Simulation summary

formula; space group; theory; result; measured
(NH₄)₂S₂O₅; Pnma; r²SCAN+rVV10; "hole mass (along a) 7.7 m_e; hole mass (along c) 8.4 m_e; hole mass (along b) 41 m_e"; -
Fr4CdNi3F12; R-3m; r²SCAN+U; hole mass (in the ab plane) 33 m_e; -
Cs₂Sn(IO₃)₆; R-3; DFT (r2SCAN); "hole mass (in the ab plane) 8.6 m_e; hole mass (along c) 11 m_e"; -
CdAl₂Br₈; C2/m; r²SCAN+rVV10; "hole mass (along b) 1.5 m_e; hole mass (at 10° from the normal to the ab plane) 5.5 m_e; hole mass (at 10° from a) 7.6 m_e"; -
C15H10BF2NO; P-1; r²SCAN+rVV10; "hole mass (at 4° from a) 3.0 m_e; hole mass (at 12° from [011]) 13 m_e"; -
Sm₆NiBr₁₀; P-1; r²SCAN+rVV10; "hole mass (at 9° from c) 0.85 m_e; hole mass (at 18° from [1−10]) 2.1 m_e; hole mass (at 15° from [111]) 3.9 m_e"; -
La2AgCuO2Se2; P-4m2; DFT (r2SCAN); "hole mass (in the ab plane) 0.63 m_e; hole mass (along c) 2.2 m_e"; -
Y₂NpO₆; Immm; DFT (r2SCAN); "hole mass (along a) 2.6 m_e; hole mass (along b) 26 m_e"; -
C10H11N3O5; P-1; r²SCAN+rVV10; "hole mass (at 23° from the normal to the bc plane) 2.8 m_e; hole mass (at 6° from [111]) 5.2 m_e; hole mass (at 12° from [01−1]) 29 m_e"; -
AgCrHfS₄; Imma; DFT (r2SCAN); "hole mass (along b) 0.83 m_e; hole mass (along c) 0.96 m_e; hole mass (along a) 1.0 m_e"; -
Pm₂NpN₄; Pbam; DFT (r2SCAN); "hole mass (along a) 5.2 m_e; hole mass (along b) 6.1 m_e"; -
PbSe; Cmcm; r²SCAN+rVV10; "hole mass (along a) 0.15 m_e; hole mass (along c) 0.17 m_e; hole mass (along b) 2.6 m_e"; "PbSe (Fm-3m): hole mass = 0.34 m_e (300 K); PbSe (halite, Fm-3m): hole mass = 0.34 m_e"
NaBeCrS3; Cmcm; DFT (r2SCAN); "hole mass (along a) 1.0 m_e; hole mass (along c) 1.1 m_e; hole mass (along b) 12 m_e"; -
CsScTeSe; R3m; r²SCAN+rVV10; hole mass (in the ab plane) 0.40 m_e; -
LaAuO; R-3m; DFT (r2SCAN); "hole mass (in the ab plane) 2.3 m_e; hole mass (along c) 0.56 m_e"; -
KRaBiO₄; I4mm; DFT (r2SCAN); "hole mass (in the ab plane) 5.2 m_e; hole mass (along c) 5.0 m_e"; -
NaTl₂TiCl₆; P-1; r²SCAN+U+rVV10; "hole mass (at 2° from a) 3.1 m_e; hole mass (at 2° from b) 9.9 m_e"; -
Ag₂InF₅; Cmcm; DFT (r2SCAN); "hole mass (along c) 1.7 m_e; hole mass (along a) 14 m_e"; -
MgRhOsO6; P42nm; DFT (r2SCAN); "hole mass (in the ab plane) 3.0 m_e; hole mass (along c) 2.9 m_e"; -
PbAcO₂I; P2₁/m; r²SCAN+rVV10; "hole mass (at 2° from [10−1]) 1.3 m_e; hole mass (along b) 3.6 m_e; hole mass (at 2° from [101]) 9.7 m_e"; -
C₅H₈O₃S; P-1; r²SCAN+rVV10; "hole mass (at 2° from b) 5.2 m_e; hole mass (at 25° from the normal to the bc plane) 13 m_e"; -
La₃NSe₃; P2₁/c; r²SCAN+rVV10; "hole mass (along b) 1.1 m_e; hole mass (at 9° from a) 1.6 m_e; hole mass (at 9° from the normal to the ab plane) 11 m_e"; -
Tl₂MgUSe₄; P2/m; r²SCAN+rVV10; "hole mass (along b) 0.76 m_e; hole mass (along a) 7.5 m_e"; -
PrInO₃; Pnma; DFT (r2SCAN); "hole mass (along a) 0.73 m_e; hole mass (along c) 1.4 m_e; hole mass (along b) 4.1 m_e"; -